Compound & Space group & Method & Result \\
\hline
Cl2CuSe6 & No. 2 & r2SCAN+rVV10 & average volume per atom 25 A^3/atom \\
C9H10F6O5 & P21 & r2SCAN+SOC & spin splitting ΔE_VB 0.00 meV; conduction band spin-splitting energy 1 meV \\
C10H4AgN2S8 & No. 58 & r2SCAN+rVV10 & interband ε_2 at 0.5 eV 0.00; interband ε_2 at 0.75 eV 0.47; interband ε_2 at 1 eV 3.5; interband ε_2 at 1.25 eV 5.0; interband ε_2 at 1.5 eV 1.1; interband ε_2 at 2 eV 0.18 \\
intermetallic MnCu3Zn12 & No. 123 & r²SCAN & calculated E_g 0.0 eV \\
intermetallic Ti5MnAl2 & No. 139 & r²SCAN & ⟨ε_2^inter⟩ (800–2500 nm) 35 \\
ClIY & No. 12 & r2SCAN+rVV10 & average atomic basin volume of yttrium from Bader analysis 18.1 Å^3; average atomic basin volume of iodine from Bader analysis 45.8 Å^3; average atomic basin volume of chlorine from Bader analysis 30.0 Å^3 \\
NiPSe3 & No. 12 & r2SCAN+rVV10 & mean net atomic charge of Ni from Bader analysis 0.68 e; mean net atomic charge of P from Bader analysis 0.38 e; mean net atomic charge of Se from Bader analysis -0.35 e \\
Ge2Mo3SiTi3 & No. 189 & r²SCAN & bulk modulus B_0 185 GPa \\
AgAsO6Te & No. 163 & r²SCAN & Pugh ratio (K/G) 2.79; longitudinal sound velocity 4.82 km s⁻¹; shear wave velocity 2.38 km s⁻¹; average sound velocity 2.67 km s⁻¹; Debye temperature θ_D 339 K; theoretical minimum κ_L 0.97 W/m-K \\
barium silver chromium selenide (BaAgCrSe3) & No. 11 & r²SCAN & Weiss constant θ 243 K \\
(NH4)2C4O4 & No. 12 & r2SCAN+rVV10 & energy above the hull (EAH) 181 meV/atom; cohesion energy 4.50 eV/atom; calculated density 1.52 g/cm^3 \\
H4MoNNiSe4 & No. 1 & r2SCAN+rVV10 & E_form -0.4 eV/atom \\
intermetallic CaAgZn2Ga2 & No. 164 & r²SCAN & mean net atomic charge of Ca from Bader analysis 1.38 e; mean net atomic charge of Ag from Bader analysis -0.27 e; mean net atomic charge of Zn from Bader analysis -0.18 e; mean net atomic charge of Ga from Bader analysis -0.38 e \\
potassium copper chloride (K3Cu2Cl6) & No. 71 & r2SCAN+U+rVV10 & maximum spin moment within an atomic sphere 0.24 μ_B \\
scandium palladium germanide (Sc6PdGe2) & No. 189 & r²SCAN & Fermi-level DOS projected onto Sc 3d orbitals (per eV per Sc atom) 0.64; Fermi-level DOS projected onto Pd 4d orbitals (per eV per Pd atom) 0.15; Fermi-level DOS projected onto Ge 4s orbitals (per eV per Ge atom) 0.010; Fermi-level DOS projected onto Ge 4p orbitals (per eV per Ge atom) 0.16 \\
Hf2VSe6 & C2/m & r2SCAN+rVV10 & average volume per atom 24 A^3/atom \\